{"formula": "PtCo₂(100) surface", "sg": "Pnma", "case": "5.1 Å thick", "xc": "PBEsol", "surface energy [J/m2]": 2.57}
{"formula": "Mo₃ZrHf₂N₆(101̄0) surface", "sg": "P6̄2m", "case": "4.4 Å thick", "xc": "vdW-DF-C09", "remark": "doubtful: it includes the strain energy of another functional's geometry", "surface energy [J/m2]": 2.95}
{"formula": "Cu₂BaSe₂(112̄0) surface", "sg": "P3̄m1", "case": "6.3 Å thick", "xc": "MS-B86bl", "remark": "doubtful: it includes the strain energy of another functional's geometry", "surface energy [J/m2]": 0.14}
{"formula": "CuCaP₂(001) surface", "sg": "Cmcm", "case": "12.8 Å thick", "xc": "MACE-MPA-0 (machine-learned potential)", "remark": "doubtful: the cells may differ in a second way, such as a distortion that only some of them made, so their differences needn't come from the stated change", "surface energy [J/m2]": 0.30}
{"formula": "CrCo5", "sg": "C2/m", "case": "(100) surface, 11.0 Å film", "xc": "r²SCAN", "remark": "doubtful", "surface energy [J/m2]": 2.63}
{"formula": "GaTi₃N(101) surface", "sg": "P4/mbm", "case": "13.5 Å thick", "xc": "PBEsol", "surface energy [J/m2]": 2.49}
{"formula": "Ni₄Ti(110) surface", "sg": "I4/m", "case": "15.9 Å thick", "xc": "r²SCAN+rVV10", "surface energy [J/m2]": 3.00}
{"formula": "Au₃Sc(001) surface", "sg": "Pmmn", "case": "14.9 Å thick", "xc": "PET-MAD-S 1.6 (machine-learned potential)", "surface energy [J/m2]": 1.11}
{"formula": "Ti₈N₃O₂(110) surface", "sg": "C2/m", "case": "10.1 Å thick", "xc": "PBEsol", "surface energy [J/m2]": 2.23}
{"formula": "YPt3P", "sg": "I4mm", "case": "(100) surface, 4.0 Å film", "xc": "r²SCAN", "surface energy [J/m2]": 1.44}
{"formula": "Na4SnSe4", "sg": "P-421c", "case": "(001) surface, 10.9 Å film", "xc": "PBEsol", "surface energy [J/m2]": 0.33}
{"formula": "ZnSr₂O₃(001) surface", "sg": "C2/c", "case": "17.7 Å thick", "xc": "PET-OMat-S (machine-learned potential)", "surface energy [J/m2]": 0.88}
{"formula": "Ta₅Ti(100) surface", "sg": "P2₁/m", "case": "10.7 Å thick", "xc": "HISS", "remark": "doubtful: it includes the strain energy of another functional's geometry", "surface energy [J/m2]": 3.11}
{"formula": "Cd₅Se₃Te₂(010) surface", "sg": "R3m", "case": "4.4 Å thick", "xc": "r²SCAN", "surface energy [J/m2]": 0.25}
{"formula": "WTa₅(010) surface", "sg": "Cmmm", "case": "13.8 Å thick", "xc": "vdW-DF", "remark": "doubtful: it includes the strain energy of another functional's geometry", "surface energy [J/m2]": 2.46}
{"formula": "Ta4ZnGaC2", "sg": "P-6m2", "case": "(11-20) surface, 7.7 Å film", "xc": "r²SCAN", "surface energy [J/m2]": 2.74}